When O-site C (CO) in A-type O3Y2 (No. 164) (Wyckoff site 1a, x = 0, y = 0, z = 0) is calculated with r2SCAN with HSE06 band edges (remark: further charges may be stable), the zero phonon line (electron capture at charge 0) is 3.01 eV, the relaxation energy (electron capture at charge 0) is 0.92 eV, the mean phonon energy (electron capture at charge 0) is 52 meV, the lower bound on the Huang Rhys factor (electron capture at charge 0) is 17.7, the classical barrier to nonradiative capture (electron capture at charge 0) is 1.19 eV and the emission peak if radiative (electron capture at charge 0) is 2.09 eV.
We ran r2SCAN with HSE06 band edges on La on Sr's site in SrCa(CO3)2 (Pmc21) (remark: further charges may be stable) and found that its zero phonon line (hole capture at charge -1) is 5.22 eV, its relaxation energy (hole capture at charge -1) is 1.95 eV, its mean phonon energy (hole capture at charge -1) is 90 meV, its classical barrier to nonradiative capture (hole capture at charge -1) is 1.37 eV, its emission peak if radiative (hole capture at charge -1) is 3.27 eV and its emission width at 300 K (hole capture at charge -1) is 1.02 eV.
When a Te-site vacancy (VTe) in ordered Cd0.5Zn0.5Te (No. 115) is calculated with r2SCAN+rVV10 with HSE06 band edges, the zero phonon line (hole capture at charge +1) is 0.96 eV, the relaxation energy (hole capture at charge +1) is 1.25 eV, the mean phonon energy (hole capture at charge +1) is 7 meV, the lower bound on the Huang Rhys factor (hole capture at charge +1) is 187.2 and the classical barrier to nonradiative capture (hole capture at charge +1) is 0.02 eV.
When C on O's site in ZrO2 (Pca21) (site 4a at 0.13 0.43 0.36) is calculated with r2SCAN with HSE06 band edges (remark: further charges may be stable), the zero phonon line (electron capture at charge +3) is 2.84 eV, the relaxation energy (electron capture at charge +3) is 1.11 eV, the mean phonon energy (electron capture at charge +3) is 68 meV, the lower bound on the Huang Rhys factor (electron capture at charge +3) is 16.3, the classical barrier to nonradiative capture (electron capture at charge +3) is 0.67 eV and the emission peak if radiative (electron capture at charge +3) is 1.73 eV.